Computed values

2H-AlN, Mo_Al, charge +1, spin 1, about C3v symmetry, nucleus: Al with 4 N at 1.86 to 1.92 Å, 3.0 Å from the atom with the most spin, mean of 3 alike; r²SCAN on HSE06 geometries; ²⁷Al nuclear quadrupole coupling constant (NQCC): 5.80 MHz; atomic spin population (Voronoi partitioning): 0.011 electrons
an O vacancy holding one H in amorphous In-Sc oxide (In:Sc = 5:1), mean over sites; DFT (r2SCAN) (remark: a learned potential made the glass; not checked against measurements; in r2SCAN it would probably ionise first at some sites); lowest saddle-point energy relative to the metal-bound H state for a single hop to a hydroxyl, q = +1: 1.47 eV
reaction 5/2 Al(C2H5)3(g) + 1/2 [RuF5]2(g) → Ru(s) + 5/2 Al(C2H5)2F(g) + 5/2 C2H4(g) + 5/2 HF(g); RPBE//rev-vdW-DF2 (remark: this method missed its lab check, putting depositions too far uphill); reaction energy from total electronic energies: -5.04 eV; free energy of reaction, ΔGr, at 200 °C and a partial pressure of 1 bar for each gas: -8.38 eV; free energy of reaction, ΔGr, at 300 °C and a partial pressure of 1 bar for each gas: -9.04 eV; free energy of reaction, ΔGr, at 400 °C and a partial pressure of 1 bar for each gas: -9.68 eV
Mo3Si (Pm-3n), In on Si's site, rich limits set by the pure elements or spontaneous vacancies, ignoring other compounds; PBEsol on r²SCAN geometries (remark: not checked against measurements); In impurity formation energy in the Mo-rich limit, referenced to bulk In: 0.77 eV; In impurity formation energy in the Si-rich limit, referenced to bulk In: 2.25 eV
amorphous oxide of Ga and Zn in the atomic ratio 2:1, Ga atom (bonded to 4 O; 3.48 Å from the defect) at an O vacancy (charge +2; the missing O was bonded to 2 Ga and 2 Zn; nearest metals Ga at 2.1 Å, Zn at 2.2 Å, Ga at 2.4 Å, Ga at 3.5 Å and Zn at 3.5 Å); DFT (r2SCAN) (remark: such values missed their lab check; a learned potential made the glass; includes a lasting rearrangement of the glass); ⁷¹Ga quadrupolar coupling constant C_Q: 13.5 MHz; EFG tensor asymmetry: 0.72
HfO2 in the orthorhombic Pbcn structure with 6.25% Sr and 12.5% Nb substitution on the cation sublattice, 0 GPa, Hf26Nb4Sr2O64 quasirandom supercell, single configuration; r²SCAN+rVV10; V per cation: 36.10 Å³
single Zr atom on suspended single-layer 1T-TiS2 with one V_S in the top face, as adsorbed, bottom-side approach; r²SCAN+rVV10 (remark: the atom pulls one of the sheet's from its place); QTAIM charge of Zr: 1.67 e; minimum Zr–S distance: 2.34 Å; minimum Zr–Ti distance: 3.37 Å
F-loss channel forming Mo(SiH3)F4⁻ in DEA to gaseous Mo(SiH3)F5; CCSD(T)//ωB97X-D3(BJ) (remark: not checked against measurements; some of this molecule's thresholds have a large triples correction); reaction threshold energy from thermochemistry at 0 K: 0.20 eV
the reaction IrO(EtCp)* → IrO* + (EtCp)* on Ir(100); rev-vdW-DF2 (remark: this method missed its lab check; an adsorbate's ring lies on the surface, and has nearly left its metal); activation energy (Ea) relative to the adsorbed reactant state: 0.43 eV
silicon (100) surface in the 2×1 reconstruction with one fluorine atom at each end of every dimer, etch step F(g) → F (on the site's own Si), with the surface's Si-Si parted (the first reaction of F• near the Si-Si dimer bond of (*Si)2(*SiF)SiF; biaxially strained by -2%), 1.14 nm² surface cell; HSE06-D3(BJ)//r²SCAN+rVV10 with a ωB97M-V cluster correction (remark: r2SCAN+rVV10 missed its lab check on barriers; a barrierless path may exist; another bond may react more easily; semilocal DFT tends to lower or remove radicals' barriers; the etchant has already bound at the start; the saddle may be that of another motion); transition-state energy relative to the separated reactants: -2.77 eV
gaseous HfH3Cl; ωB97X-D3(BJ); dipole moment: 0.52 D
(001)-oriented polar orthorhombic Hf0.5Zr0.5O2 film (space group Pca2_1) between two short-circuited RuAl(110) electrodes, 8 cation planes thick, ordered alloy, CsCl-type RuAl strained to fit the film, abrupt single-domain model, polarization counted from cubic fluorite, with 1/2 O added for each outermost cation at its top interface; LDA on r²SCAN+rVV10 geometries (remark: not checked against measurements; such voltages were far off in lab checks, mostly with the wrong sign); V_built-in (top-electrode minus bottom-electrode electron barrier, zero electric displacement): 0.01 V
O vacancy near the amorphous HfO2/amorphous SiO2 interface, 1.3 Å into the amorphous HfO2 from interface 2, total charge 0, reaction: the O vacancy + H2 → 2 H on its cations; RPBE (remark: one path at one site in one model; not checked against measurements); forward activation energy: 0.14 eV; ETS − EFS: 2.01 eV; reaction energy (negative = exothermic): -1.88 eV
pyridine adsorbed on β-Si3N4(0001) with 6.0 Cl and 6.0 NH per nm², non-dissociative adsorption, θ = 0.67 nm⁻²; r²SCAN+rVV10; shortest adsorbate-surface H(ads)···Cl(surf) contact (non-bonded): 2.91 Å
CaF2(111), reaction Ca* + 2 F* + PMe3(g) → Ca vacancy + CaF2(PMe3)(g) at a top Ca atom (originally bonded to 7 F), 1.52 nm² cell; ωB97M-V//r²SCAN+rVV10 (remark: not checked against measurements); energy change of the overall reaction per etched atom: 5.81 eV
argutite (GeO2), Cu_Ge, M_tot = 4 μ_B at q = +1, M_tot = 3 μ_B at q = 0; HISS (remark: this method missed its lab check); (+1/0) charge transition level above the VBM: 0.68 eV; (+1/0) charge transition level below the CBM: 4.36 eV
N penetration into Pt(111), initial state: most stable subsurface site down to 2.15 Å, final state: most stable site 2.15–4.3 Å deep, moving atom: the most weakly adsorbed of 5 N per cell (10.6 nm⁻²), others remain adsorbed; RPBE on rescaled rev-vdW-DF2 geometries (remark: not checked against measurements); overall classical barrier height (ZPE excluded): 1.11 eV
P_Zr in a-ZrB2, site average; RPBE on r²SCAN geometries (remark: not checked against measurements; a learned potential made the glass); substitution energy with bulk P and bulk Zr as reference states: 2.92 eV
Si–Si bond cleavage in the SiGe cluster model SiF3-Si(SiH3)2GeH3 by HF2⁻ in aqueous solution, microsolvated by 3 extra waters, 1 mol/L etchant, associative route; B3LYP-D4/C-PCM (remark: this method missed its lab check); Gibbs free energy at 25 °C of the upper point relative to the lower point (points taken from the ωB97M-V barrier): 55.0 kJ mol⁻¹
hydroxylated monoclinic HfO2(-111), with 2.3 terminal OH and 2.3 bridging OH per nm², band of the Mo-O stretch of O bonded to Mo (one mode per cell) at the reacting site before the step O-MoF5* + H2O → O-MoF4(OH)* + HF (earlier: MoF6 binds at O-H and loses F as HF), 1.3 nm² cell; rev-vdW-DF2 (remark: other bonds also changed, which the equation doesn't show); average interatomic distance in the bonds that stretch: 1.676 Å
hydroxylated anatase TiO2(001), with 4.7 terminal OH per nm², surface O atom (bonded to H and Ti, and to In of the adsorbate; donating an H bond to O; 0.1 Å below the adsorbate-free surface's top heavy atom) beside intact adsorbed InMe3, coverage 0.78 per nm²; HSE06 ΔSCF on r²SCAN+rVV10 geometries (remark: its lab check passed, but had no case like this; the real surface's full reconstruction is left out); BE(O 1s) relative to E_vac of the surface prior to adsorption (single-line experimental calibration): 536.46 eV; ΔBE(O 1s) vs. the substrate peak: 0.71 eV
thermal ALD of RuSi on Ru/Si-terminated CsCl-type RuSi(110) from Ru(Me-amd)2(CO)2, then SiH4, then H2, doses: 10 Pa for 2 s then 100 Pa for 10 s then 100 Pa for 10 s, with 5 s purges, Me-amd: N,N'-dimethylacetamidinate; a mean-field microkinetic model on optB88-vdW//rev-vdW-DF2 (worse than guessing on published processes) (remark: this model missed its lab check; growth from the precursor alone may be false; the model has no sink for the precursor's carbon, so any that stays limits growth; saturation is unsure, as dense layers rebuild the surface; self-limited growth, off the film's composition); net Ru GPC at 400 °C: 1.8 atoms/nm²; net Si GPC at 400 °C: 2.7 atoms/nm²
quartz (SiO2) (P3221), Ir_i, charge +2, spin 1/2, about C1 symmetry, nucleus: Si with 4 O at 1.58 to 1.68 Å, 2.94 Å from the atom with the most spin; PBEsol on HSE06 geometries (remark: the isotropic part lacks core polarization); isotropic part of the ²⁹Si hyperfine tensor: 3.57 MHz; axial component b of the ²⁹Si hyperfine tensor (A∥ = a + 2b): 0.56 MHz
the reaction Mo(N(CH3)2)4* → Mo(CH3NCH2)(N(CH3)2)3* + H* on Si-terminated tetragonal MoSi2(112) precovered with 4.8 CH3 per nm², 1.65 nm² cell; rev-vdW-DF2 (remark: the barrier may be too high, as the path starts above the reactants' lowest state); C–H distance in the transition state, breaking bond: 1.53 Å; absolute value of the transition-state imaginary frequency, frozen slab: 1183 cm⁻¹; transition-state net Bader charge of the adsorbate: -0.14 e; E_ZPE(TS) − E_ZPE(IS): -0.16 eV